Simulation summary

compound	space group	method	remark	magnetic moment per atom [μB per atom]
Ba2Sc2O5	Pbam	r2SCAN meta-GGA	-	0.00
marcasite-type FeP2	No. 58	r2SCAN meta-GGA	-	0.00
Ag2Hg2SiSeS4	No. 5	r2SCAN meta-GGA	-	0.00
PtGe23N32	R-3m	r2SCANh	-	0.00
ordered Cs0.5K0.5Si	No. 195	r2SCAN meta-GGA	-	0.00
Hf3NbC4	No. 194	r2SCAN meta-GGA	-	0.00
Li31MnO8SCl15	No. 99	PBE0	the magnetic order is undecided	0.09
Ge3Mo2O12	No. 10	r2SCAN+rVV10	-	0.00
K4Cu2Te2S	C2/c	r2SCAN meta-GGA	-	0.00
CdZnTeSe	R3m	r2SCAN+rVV10	-	0.00
Sr6Mg2As2Te5	No. 166	r2SCAN+rVV10	-	0.00
HgCdZn(SH)S2Cl	Pm	HSE06+D3	-	0.00